{"compound": "orthorhombic GaLaSb2", "space_group": "C222_1", "method": "r2SCAN+rVV10", "EFG Vzz (La) [×10²¹ V/m²]": -3.28, "ηQ(La)": 0.83, "magnitude of CQ(La) [MHz]": 16.4, "position of the highest-frequency peak in the lanthanum NQR spectrum [MHz]": 3.24, "EFG Vzz (Ga) [×10²¹ V/m²]": -6.34, "ηQ(Ga)": 0.26}
{"compound": "MnAu3", "space_group": "P4/mmm", "method": "DFT-r2SCAN", "mean atoms-in-molecules (AIM) basin volume for Mn [Å³]": 11.0, "mean atoms-in-molecules (AIM) basin volume for Au [Å³]": 19.1}
{"compound": "Hf2TiNi2Pd2As4", "space_group": "Pm", "method": "DFT-r2SCAN", "mean atoms-in-molecules (AIM) basin volume for Hf [Å³]": 13.4, "mean atoms-in-molecules (AIM) basin volume for Ti [Å³]": 10.5, "mean atoms-in-molecules (AIM) basin volume for Ni [Å³]": 12.9, "mean atoms-in-molecules (AIM) basin volume for Pd [Å³]": 17.5, "mean atoms-in-molecules (AIM) basin volume for As [Å³]": 20.3}
{"compound": "orthorhombic LiRbP2O6", "space_group": "Fdd2", "method": "DFT-HSE06", "calculated band-gap energy [eV]": 7.19}
{"compound": "rhombohedral AlGaSbAs", "space_group": "R3m", "method": "r2SCAN+rVV10", "single-crystal elastic constant C11 [GPa]": 115, "single-crystal elastic constant C12 [GPa]": 36.0, "single-crystal elastic constant C13 [GPa]": 32.5, "single-crystal elastic constant C33 [GPa]": 132, "single-crystal elastic constant C44 [GPa]": 33.2, "single-crystal elastic constant C14 [GPa]": -10.1}
{"compound": "hexagonal Zn4KSbO7", "space_group": "P6_3mc", "method": "DFT-r2SCAN", "electron effective mass [m_0]": 0.23}
{"compound": "orthorhombic Ga2Ca3GeSi", "space_group": "Imm2", "method": "DFT-r2SCAN", "density of states at the Fermi energy [per eV per atom]": 0.24}
{"compound": "tetragonal SnBaRb2O4", "space_group": "I-4", "method": "DFT-r2SCAN", "EFG Vzz (O) [×10²¹ V/m²]": 8.42, "ηQ(O)": 0.42, "magnitude of CQ(O) [MHz]": 5.21, "position of the highest-frequency peak in the oxygen NQR spectrum [MHz]": 1.51}
{"compound": "V3MoRh6", "space_group": "P21/m", "method": "DFT-r2SCAN", "V 3d PDOS at EF (states/eV/V atom)": 1.07, "Mo 4d PDOS at EF (states/eV/Mo atom)": 0.82, "Rh 4d PDOS at EF (states/eV/Rh atom)": 0.50}
{"compound": "triclinic C12H15N2O4Re", "space_group": "P-1", "method": "r2SCAN+rVV10", "nearest-neighbour bond length d(H–C) [Å]": 1.08, "nearest-neighbour bond length d(N–C) [Å]": 1.34, "closest C–C contact distance [Å]": 1.36, "nearest-neighbour bond length d(Re–O) [Å]": 1.72}
{"compound": "cubic RuCoZrSc", "space_group": "F-43m", "method": "DFT-r2SCAN", "Sc 3d PDOS at EF (states/eV/Sc atom)": 0.18, "Zr 4d PDOS at EF (states/eV/Zr atom)": 0.29, "Co 3d PDOS at EF (states/eV/Co atom)": 0.17, "Ru 4d PDOS at EF (states/eV/Ru atom)": 0.23}
{"compound": "Y2Rh2Zn", "space_group": "C2/c", "method": "DFT-r2SCAN", "volume-normalized absorption cross section of a small nanosphere in water (400–700 nm) [μm²/μm³]": 14, "volume-normalized absorption cross section of a small nanosphere in water (700–1350 nm) [μm²/μm³]": 5.7}